First-principles data

SCAN+rVV10 gives a (100) slab of HgPb₂S₃ in C2/m (thickness t = 18.0 Å) (remark: doubtful: it includes the strain energy of another functional's geometry) a specific surface energy of 0.50 J/m2. r2SCAN+D3(BJ) predicts that the (11-20) surface of Hg2Zn2SeTe3 in P3m1 (4.4 Å film) (remark: doubtful: it includes the strain energy of another functional's geometry) has a specific surface energy of 0.26 J/m2. HSE06 gives a (111) slab of Sn₂Rh in Fm3̄m (thickness t = 10.9 Å) (remark: doubtful: it includes the strain energy of another functional's geometry) a specific surface energy of 0.86 J/m2. PET-OMat-S (machine-learned potential) gives a (101) slab of ZnMn₂Zr₃ in P4/mmm (thickness t = 9.1 Å) a specific surface energy of 1.72 J/m2. HSE12s+SOC predicts that a (110) slab of AlPt₂Mg in P4/mmm (thickness t = 8.2 Å) (remark: doubtful: it includes the strain energy of another functional's geometry) has a specific surface energy of 1.58 J/m2. LDA predicts that a (110) slab of post-perovskite calcium metastannate (thickness t = 9.0 Å) (remark: doubtful: it includes the strain energy of another functional's geometry) has a specific surface energy of 1.73 J/m2. HISS gives a (110) slab of GaHf₃N in Cmcm (thickness t = 9.5 Å) (remark: doubtful: it includes the strain energy of another functional's geometry) a specific surface energy of 2.41 J/m2. PET-OMat-S (machine-learned potential) predicts that a (100) slab of ZnMgS₂ in Pnma (thickness t = 9.4 Å) has a specific surface energy of 0.36 J/m2. LDA gives the (110) surface of LiMgPdSn in F-43m (9.1 Å film) (remark: doubtful: it includes the strain energy of another functional's geometry) a specific surface energy of 1.03 J/m2. r2SCAN+SOC gives a (111) slab of SnIn₃ in Pm3̄m (thickness t = 10.8 Å) a specific surface energy of 0.36 J/m2. PET-MAD-S 1.6+D3(BJ) (machine-learned potential) predicts that the (100) surface of Cu2SiS3 in Cmc21 (5.4 Å film) has a specific surface energy of 0.49 J/m2. HSE06 gives a (111) slab of ThCs₂Cl₆ in Fm3̄m (thickness t = 18.5 Å) a specific surface energy of 0.03 J/m2.